{"formula": "Sc₂CuSe", "sg": "Cmcm, No. 63", "xc": "r2SCAN+SOC", "electronic DOS in a window of about ±0.2 eV centered on the Fermi energy [states/eV per atom]": 0.575}
{"formula": "Cu₂Al₃", "sg": "P3̄m1, No. 164", "xc": "HSE", "electronic DOS in a window of about ±0.2 eV centered on the Fermi energy [states/eV per atom]": 0.195}
{"formula": "RhCo₅Ni", "sg": "R3m, No. 160", "case": "(112̄0) slab, t_film = 6.3 Å", "xc": "r²SCAN", "electronic DOS in a window of about ±0.2 eV centered on the Fermi energy [states/eV per atom]": 0.880, "spin polarisation of the electronic states near the Fermi level [%]": -62.71, "largest atomic spin magnetic moment [μ_B]": 2.168}
{"formula": "Au₅Ag₄In₂", "sg": "Pbam, No. 55", "case": "(010) slab, t_film = 9.3 Å", "xc": "TASK", "remark": "doubtful", "electronic DOS in a window of about ±0.2 eV centered on the Fermi energy [states/eV per atom]": 0.233}